First-principles data

compound & space group & system & method & remark & computed maximum gap around the Fermi energy [eV] & computed energy of the lowest unoccupied state relative to the highest occupied state [eV] \\
\hline
Zn3S2Te & P3m1 & Se substituting for Te, 1 in 4 & MS-B86bl & doubtful: the cell isn't fully relaxed & 0.835 & 0.835 \\
Ga5In3P5As3 & #25 & neutral As antisite on the In site (As_In) (next to 4 P), 32-site supercell & hybrid DFT (HSE06) & - & 0.657 & 0.657 \\